cubic perovskite rubidium calcium hydride by hybrid DFT (HSE06) -> calculated bandgap energy 4.48 eV
triclinic In4Ga4Se7Te [P1, triclinic], Cd_In (site 1 of 4), substitution level 1/8 by PBEsol+D3(BJ) (remark: doubtful: it includes the strain energy of another functional's geometry) -> substitution energy E_sub 0.68 eV